DFT results

With PBEsol, we obtain for the (100) surface of CaMnZn2 (P4/nmm) (4.0 Å film) a mean distance to the nearest neighbour of 2.670 Å, a distance between the film's outermost nuclei of 4.222 Å and a shortest distance between two atoms of 2.563 Å. Calculations on the TiCoSi(100) surface (Pnma) (9.1 Å thick film) with LDA (remark: doubtful: it includes the strain energy of another functional's geometry) yield a surface energy of 3.1 J/m2. Calculations on a Sr$_\text{Na}$ center in NaBaPdH$_{3}$ (P6$_{3}$/mmc) (on 1 of 6 sublattice sites) with revPBE yield a net spin moment of the cell of 0.999 μB and a largest spin moment on one atom of 0.139 μB. With HSE06, we obtain for SrCaZrRuO$_{6}$ (I-4) a computed band gap of 0.0 eV. With rigid-ion Morse (force field), we obtain for the Mg$_{3}$ZnO$_{4}$(11-20) surface (P3m1) (4.9 Å thick film) a surface energy of 1.2 J/m2. With PBEsol, we obtain for a neutral Nb vacancy in TaNbCN (R3m) (28-atom cell) a mean outward shift of the defect site's first shell of neighbours of 0.039 Å and a largest shift of a host atom of 0.136 Å. With PBE, we obtain for the (11-20) surface of InGaMgO4 (R3m) (5.0 Å film) (remark: doubtful: it includes the strain energy of another functional's geometry) a surface energy of 1.1 J/m2. With PBE, we obtain for HfTiZr$_{2}$O$_{8}$ (P-1) a formation energy of -3.3 eV/atom. Calculations on a (010)-oriented slab of RuTe$_{2}$ (t ≈ 13 Å, outermost Te atoms replaced with S) with HSE06 yield a computed band gap of 0.7 eV. Calculations on the Sc$_{2}$InN$_{3}$(010) surface (Immm) (6.8 Å thick film) with PBE yield an ionization potential of 3.8 eV. With PBE, we obtain for CaAgAs (P-62m) a formation energy of -0.8 eV/atom. With r²SCAN, we obtain for a sheet of Y3ICl2 a formation energy of -1.5 eV/atom. Calculations on Al$_{4}$AsP$_{3}$ (P-43m) with PET-OMAD-S+D3(BJ) (machine-learned potential) yield a volume of 20 Å³/atom. With revPBE+D3(BJ), we obtain for a sheet of α-MgCl2 (R-3m) (2 layers) an ionization potential of 8.1 eV. Calculations on the YAg$_{2}$(100) surface (I4/mmm) (7.3 Å thick film) with PW91 yield a density of states within about 0.2 eV of the Fermi level of 0.673 states/eV per atom. Calculations on KMg3ZnAsO3 (Amm2) with PBE yield a mean distance from Mg to its 2 nearest neighbours of 1.940 Å. Calculations on In$_{5}$P$_{4}$As (R3m) with PET-OMat-S (machine-learned potential) yield an elastic constant C44 of 26.17 GPa. With PBE, we obtain for the Cr$_{2}$C(10-10) surface (P-3m1) (12.1 Å thick film) (remark: doubtful: it includes the strain energy of another functional's geometry) a surface energy of 2.9 J/m2. Calculations on the Ti$_{2}$NP(11-20) surface (R-3m) (9.5 Å thick film) with PET-OMAD-S (machine-learned potential) yield a surface energy of 1.9 J/m2. Calculations on Zn substituting for Al (site 1 of 2) in Al2TaNbO8 (Cm) (1 in 6) with r2SCAN+D3(BJ)-ATM yield a net spin moment of the cell of 1 μB and a largest spin moment on one atom of 0.299 μB. With PBEsol, we obtain for the SrCu$_{2}$Sb$_{2}$(100) surface (P4/nmm) (11.3 Å thick film) a work function of 3.9 eV. With PW91, we obtain for Ti2TaNbSi2Ge2 (Pmm2) a density of states within about 0.4 eV of the Fermi level of 0.507 states/eV per atom. With LDA, we obtain for the GaAlAs$_{2}$(100) surface (C2) (8.1 Å thick film) an ionization potential of 5.2 eV. With PBE, we obtain for the RuFe$_{2}$Ni(110) surface (P4/mmm) (4.2 Å thick film) (remark: doubtful: the cells may differ in a second way, such as a distortion that only some of them made, so their differences needn't come from the stated change) a work function of 4.6 eV.